{"compound": "TiRh₆Zn₅", "space_group": "Cmmm", "method": "DFT-r2SCAN", "bare intraband plasma frequency ħω_p [eV]": 4.81, "smallest principal Drude plasma energy ħω_p [eV]": 4.36, "position of the lowest plasmon resonance [eV]": 18.87, "solar-weighted absorptance of an optically thick sample [%]": 41, "visible transmittance T_vis at a film thickness of 10 nm [%]": 22, "energy width ΔE of the hyperbolic window [eV]": 0.00}
{"compound": "NiPdTe₆", "space_group": "R3̄", "method": "r2SCAN+rVV10", "bare intraband plasma frequency ħω_p [eV]": 4.20, "smallest principal Drude plasma energy ħω_p [eV]": 3.76, "position of the lowest plasmon resonance [eV]": 17.52, "plasmonic quality factor −ε1/ε2 at 633 nm": 0.57, "solar-weighted absorptance of an optically thick sample [%]": 27, "visible transmittance T_vis at a film thickness of 10 nm [%]": 16}
{"compound": "Sr3Ni2As4", "space_group": "C2/m", "method": "DFT-r2SCAN", "bare intraband plasma frequency ħω_p [eV]": 2.00, "smallest principal Drude plasma energy ħω_p [eV]": 1.21, "position of the lowest plasmon resonance [eV]": 13.91, "solar-weighted absorptance of an optically thick sample [%]": 57, "visible transmittance T_vis at a film thickness of 10 nm [%]": 34, "energy width ΔE of the hyperbolic window [eV]": 0.00}
{"compound": "InZr4Se8", "space_group": "R-3m", "method": "r2SCAN+rVV10", "bare intraband plasma frequency ħω_p [eV]": 1.99, "smallest principal Drude plasma energy ħω_p [eV]": 0.78, "position of the lowest plasmon resonance [eV]": 17.57, "solar-weighted absorptance of an optically thick sample [%]": 67, "visible transmittance T_vis at a film thickness of 10 nm [%]": 34, "energy width ΔE of the hyperbolic window [eV]": 0.04}
{"compound": "Nb6CrRu5", "space_group": "Cmmm", "method": "DFT-r2SCAN", "bare intraband plasma frequency ħω_p [eV]": 3.85, "smallest principal Drude plasma energy ħω_p [eV]": 3.05, "position of the lowest plasmon resonance [eV]": 10.70, "solar-weighted absorptance of an optically thick sample [%]": 37, "visible transmittance T_vis at a film thickness of 10 nm [%]": 11, "energy width ΔE of the hyperbolic window [eV]": 0.00}
{"compound": "Mo3Ru2N", "space_group": "P4132", "method": "DFT-r2SCAN", "bare intraband plasma frequency ħω_p [eV]": 2.26, "position of the lowest plasmon resonance [eV]": 11.89, "plasmonic quality factor −ε1/ε2 at 633 nm": 0.10, "solar-weighted absorptance of an optically thick sample [%]": 31, "visible transmittance T_vis at a film thickness of 10 nm [%]": 10, "mean imaginary part of the interband dielectric function from 800 to 2500 nm": 83}
{"compound": "CaPd₂Si₂", "space_group": "P4/nmm", "method": "DFT-r2SCAN", "bare intraband plasma frequency ħω_p [eV]": 5.45, "smallest principal Drude plasma energy ħω_p [eV]": 3.98, "position of the lowest plasmon resonance [eV]": 14.88, "plasmonic quality factor −ε1/ε2 at 633 nm": 1.1, "solar-weighted absorptance of an optically thick sample [%]": 30, "visible transmittance T_vis at a film thickness of 10 nm [%]": 40}
{"compound": "CrNi₉Al₂", "space_group": "P4/mmm", "method": "DFT-r2SCAN", "bare intraband plasma frequency ħω_p [eV]": 2.77, "smallest principal Drude plasma energy ħω_p [eV]": 2.13, "position of the lowest plasmon resonance [eV]": 13.21, "plasmonic quality factor −ε1/ε2 at 633 nm": 0.46, "solar-weighted absorptance of an optically thick sample [%]": 32, "visible transmittance T_vis at a film thickness of 10 nm [%]": 17}
{"compound": "EuPtGe3", "space_group": "I4mm", "method": "DFT-r2SCAN", "bare intraband plasma frequency ħω_p [eV]": 3.83, "smallest principal Drude plasma energy ħω_p [eV]": 2.76, "solar-weighted absorptance of an optically thick sample [%]": 42, "visible transmittance T_vis at a film thickness of 10 nm [%]": 26, "mean imaginary part of the interband dielectric function from 800 to 2500 nm": 36}
{"compound": "CaIrGe₂", "space_group": "Immm", "method": "DFT-r2SCAN", "bare intraband plasma frequency ħω_p [eV]": 3.32, "smallest principal Drude plasma energy ħω_p [eV]": 1.66, "position of the lowest plasmon resonance [eV]": 16.78, "plasmonic quality factor −ε1/ε2 at 633 nm": 0.13, "solar-weighted absorptance of an optically thick sample [%]": 46, "visible transmittance T_vis at a film thickness of 10 nm [%]": 35}
{"compound": "La₂PdAuGe₂", "space_group": "P6̄m2", "method": "DFT-r2SCAN", "bare intraband plasma frequency ħω_p [eV]": 3.07, "smallest principal Drude plasma energy ħω_p [eV]": 0.86, "position of the lowest plasmon resonance [eV]": 12.56, "plasmonic quality factor −ε1/ε2 at 633 nm": 0.37, "solar-weighted absorptance of an optically thick sample [%]": 47, "visible transmittance T_vis at a film thickness of 10 nm [%]": 49}
{"compound": "CaLa₂Au₆", "space_group": "P6/mmm", "method": "DFT-r2SCAN", "bare intraband plasma frequency ħω_p [eV]": 4.59, "smallest principal Drude plasma energy ħω_p [eV]": 3.80, "position of the lowest plasmon resonance [eV]": 11.25, "plasmonic quality factor −ε1/ε2 at 633 nm": 0.70, "solar-weighted absorptance of an optically thick sample [%]": 40, "visible transmittance T_vis at a film thickness of 10 nm [%]": 45}
{"compound": "BaNiIrZn", "space_group": "R3m", "method": "DFT-r2SCAN", "bare intraband plasma frequency ħω_p [eV]": 3.35, "smallest principal Drude plasma energy ħω_p [eV]": 2.09, "position of the lowest plasmon resonance [eV]": 9.93, "solar-weighted absorptance of an optically thick sample [%]": 48, "visible transmittance T_vis at a film thickness of 10 nm [%]": 34, "energy width ΔE of the hyperbolic window [eV]": 0.00}
{"compound": "SrPdIn2Sn", "space_group": "I4mm", "method": "DFT-r2SCAN", "bare intraband plasma frequency ħω_p [eV]": 5.16, "position of the lowest plasmon resonance [eV]": 11.70, "plasmonic quality factor −ε1/ε2 at 633 nm": 0.01, "solar-weighted absorptance of an optically thick sample [%]": 41, "visible transmittance T_vis at a film thickness of 10 nm [%]": 20, "energy width ΔE of the hyperbolic window [eV]": 0.00}
{"compound": "MgHfRhIr", "space_group": "F4̄3m", "method": "DFT-r2SCAN", "bare intraband plasma frequency ħω_p [eV]": 2.57, "position of the lowest plasmon resonance [eV]": 16.29, "plasmonic quality factor −ε1/ε2 at 633 nm": 0.57, "solar-weighted absorptance of an optically thick sample [%]": 40, "visible transmittance T_vis at a film thickness of 10 nm [%]": 36, "mean imaginary part of the interband dielectric function from 800 to 2500 nm": 58}
{"compound": "Y3Ru2", "space_group": "P63/m", "method": "DFT-r2SCAN", "bare intraband plasma frequency ħω_p [eV]": 2.52, "smallest principal Drude plasma energy ħω_p [eV]": 1.42, "position of the lowest plasmon resonance [eV]": 11.63, "solar-weighted absorptance of an optically thick sample [%]": 42, "visible transmittance T_vis at a film thickness of 10 nm [%]": 21, "energy width ΔE of the hyperbolic window [eV]": 0.00}